Computed values

Ca<sub>4</sub>PdO<sub>6</sub> (calcium palladium oxide) in R-3c / Boltzmann equation in r2SCAN / Wigner coherence term as a fraction of the total lattice thermal conductivity at room temperature (r2SCAN, Boltzmann transport) 13.84 % / ratio of maximum to minimum directional lattice thermal conductivity at room temperature from the Boltzmann transport equation with the r2SCAN functional 1.57 / lowest principal lattice thermal conductivity at room temperature from the phonon Boltzmann equation with r2SCAN force constants 3.46 W m⁻¹ K⁻¹ / r2SCAN Boltzmann-equation mean phonon linewidth relative to frequency at room temperature 2.05 % / isotropic average of the lattice thermal conductivity tensor at room temperature (Boltzmann transport, r2SCAN meta-GGA) 4.13 W m⁻¹ K⁻¹
FeAs4 in P21/c / DFT-r2SCAN / ρ<sub>calc</sub> 6.57 g/cm^3 / energy relative to the most stable decomposition products 29 meV/atom / E<sub>coh</sub> 3.27 eV/atom
α-V<sub>2</sub>Zn<sub>2</sub>O<sub>7</sub> in C2/c / DD-r2SCANH with spin-orbit coupling / bandgap difference (lowest direct − fundamental, DD-r2SCANH) 0.11 eV
Sr<sub>5</sub>Ta<sub>4</sub>O<sub>15</sub> (strontium tantalum oxide) in P-3c1 / DFT-HSE06 / enthalpy of formation -3.14 eV/atom